Calculated properties

With PET-OMAD-S+D3(BJ) (machine-learned potential), we obtain for monoclinic ordered In0.25Ga0.5Al0.25As0.25Sb0.75 (space group Cm) an incompressibility of 55 GPa.
Calculations on monoclinic PbSnBa2O6 (space group C2/m) with DFT (PBEsol) yield an incompressibility of 128 GPa.
With PET-OMat-S (machine-learned potential), we obtain for MnCuPtAu (space group Pmmm) an incompressibility of 154 GPa.
Calculations on CsRbCd2Bi2 (space group P4mm) with MACE-MPA-0 (machine-learned potential) yield an incompressibility of 15 GPa.
With DFT (PBEsol), we obtain for Lu2O2Te (space group P-3m1) an incompressibility of 113 GPa.
Calculations on monoclinic WZrS4 (space group P2/m) with rVV10 yield an incompressibility of 45 GPa.
With MACE-MPA-0 (machine-learned potential), we obtain for tetragonal AlNiSrGe2 (space group I4mm) an incompressibility of 70 GPa.
With DFT (PBEsol), we obtain for cubic CrMoW2 (space group Fm-3m) an incompressibility of 300 GPa.